[PBE] PdNiGeSi (100) (Pmn2_1, #31), 6.9 Å thick (remark: doubtful: it includes the strain energy of another functional's geometry): γ_surf = 1.4 J/m^2
[optB88-vdW] PtSeTe (P3m1), (11-20) surface, 9.8 Å film: work function = 4.9 eV
[PET-MAD-S 1.6 (machine-learned potential)] InSbTe3 (R3m, #160), ultrathin sheet, 1-layer (remark: doubtful: it includes the strain energy of another functional's geometry): formation energy from the elements = -0.3 eV atom⁻¹
[PBE] ordered Hg0.5Zn0.5Se (P3m1, #156), Ga at the Zn position (GaZn) (site 2 of 2), site fraction 1/8: lattice parameter a = 4.249 Å, unit-cell parameter c = 14.04 Å, average bond length at the dopant site (4 nearest neighbors) = 2.556 Å, atomic volume change ΔΩ/Ω_0 = 1.126 %